First-principles data

Within r2SCAN, Sc₄CNS₂ in P3̄m1 is found to have a real part of the dielectric function at 633 nm of 11 and an imaginary part of the dielectric function at 633 nm of 7.0.
Within r2SCAN+U, perovskite yttrium chromite is found to have a C11 of 343 GPa, a C12 of 132 GPa, a C13 of 167 GPa, a C22 of 352 GPa, a C23 of 123 GPa and a C33 of 322 GPa.
Within r2SCAN, La₂Zn₆Ga₃ in P6̄2m is found to have a shear modulus of 33.7 GPa, a Young's modulus E of 87.8 GPa, a Poisson's ratio (μ) of 0.30, a density of 6.79 g/cc, a B of 73.8 GPa and an elastic anisotropy index Aᵁ of 0.05.
Within r2SCAN, Cu2SnS3 in Cc is found to have an interband contribution to ε_2 at 3 eV of 5.6 and an interband contribution to ε_2 at 5 eV of 7.7.